Ag1 Sr2 Te4 Y1 [P2/m] was studied in SevenNet-l3i5 (machine-learned potential), where its shear modulus (Hill average) equals 13.79 GPa, its Young's modulus (Hill average) equals 36.90 GPa, its Poisson's ratio (Hill average) equals 0.338, its longitudinal speed of sound in a polycrystal equals 3.201 km/s, its transverse speed of sound in a polycrystal equals 1.584 km/s and its elastic Debye temperature equals 164.5 K.
Co1 Fe3 Ni2 [P4/mmm] was studied in MACE-MPA-0 (machine-learned potential), where its shear modulus (Hill average) equals 63.10 GPa, its Young's modulus (Hill average) equals 167.3 GPa, its elastic constant C11 equals 277.5 GPa, its elastic constant C12 equals 60.74 GPa, its elastic constant C13 equals 134.2 GPa and its elastic constant C33 equals 231.7 GPa.